First-principles data

DFT (r2SCAN) gives orthorhombic Ru7Ni3 [Amm2, no. 38] a volume per atom of 12.7 Å³/atom.

DFT (r2SCAN) gives tetragonal TlAlAs2 [P4/mmm, no. 123] a volume per atom of 22.5 Å³/atom.